* monoclinic Mg4NiPtS8 (space group #12), uniaxial [100] strain of +0.8%: DFT-PBEsol volume 19.1 Å3/atom